Task: estimate the r2SCAN+U+rVV10 result for C4H8CrO5 [No. 15].
Answer: total magnetic moment per atom 0.00 Bohr magnetons per atom

Task: estimate the r2SCAN+U result for AlCsF6Fe [No. 62].
Answer: total magnetic moment per atom 0.00 Bohr magnetons per atom

Task: estimate the r²SCAN result for CuO8Pu2Tl [No. 65].
Answer: total magnetic moment per atom 0.00 Bohr magnetons per atom

Task: estimate the r2SCAN+rVV10 result for Br6LiTcTl [No. 163].
Answer: total magnetic moment per atom 0.00 Bohr magnetons per atom

Task: estimate the r²SCAN result for F7Na3Rh [No. 8].
Answer: total magnetic moment per atom 0.09 Bohr magnetons per atom

Q: What does r²SCAN give for Ba2K3O6Tc [No. 12]?
A: The total magnetic moment per atom is 0.00 Bohr magnetons per atom.

Q: What does r²SCAN give for Eu6O12Sb [No. 148]?
A: The total magnetic moment per atom is 1.84 Bohr magnetons per atom.

Q: What does r²SCAN give for CuO6WZn2 [No. 1]?
A: The total magnetic moment per atom is 0.00 Bohr magnetons per atom.

Q: What does r2SCAN+rVV10 give for C18H28CuF2N4O6 [No. 2]?
A: The total magnetic moment per atom is 0.02 Bohr magnetons per atom.

Task: estimate the r²SCAN result for CrNiRh2 [I4/mmm].
Answer: total magnetic moment per atom 0.00 Bohr magnetons per atom

Q: What does r²SCAN give for Ba2NpO4 [No. 139]?
A: The total magnetic moment per atom is 0.43 Bohr magnetons per atom.

Task: estimate the r²SCAN result for Sr2AuUS5 [Cmc21].
Answer: total magnetic moment per atom 0.15 Bohr magnetons per atom